DFT-r2SCAN gives half-Heusler MnNiAs(110) (t_film = 8.0 Å) (remark: doubtful: it includes the strain energy of another functional's geometry) a surface energy per unit area of 1.41 J m-2.
DFT (LDA) predicts that a sheet of MoWS4 (Cm) (1 layer) has an EA of 4.28 eV.
PBE+D3(BJ) predicts that a Pb_Sb center (next to 2 Se and 4 Te) in BiSb3Se3Te3 (P1) (1 in every 9 substituted) has a calculated largest spacing between adjacent energy levels near the Fermi level of 0.221 eV and a calculated energy of the lowest unoccupied state relative to the highest occupied state of 0.000 eV.
PBE+D3(BJ) predicts that a 2D sheet of ScAgP2S6 (P-31c) (thickness 1 layer) (remark: doubtful) has a hole effective mass (harmonic mean over directions) of 0.783 m_0.
DFT-r2SCAN predicts that a N_C× center in Nb5C2N3 (P-6m2) (40-atom supercell) has a D(E) averaged from about 0.4 eV below to about 0.4 eV above E_F of 0.374 states/eV per atom.
DFT-PBE predicts that Si2GeC (P-4m2) has a D(E) averaged from about 0.4 eV below to about 0.4 eV above E_F of 0.193 states/eV per atom and a highest zone-center phonon frequency of the computed cell of 600.2 cm-1.
DFT-PBE predicts that InGaAl2O6 (R3) has a ΔE_f of -2.26 eV/atom.
GFN1-xTB (tight binding) predicts that a Va_W× center (site 2 of 3) in NbW3S8 (Pmm2) (24-atom supercell) has a D(E) averaged from about 0.4 eV below to about 0.4 eV above E_F of 0.402 states/eV per atom.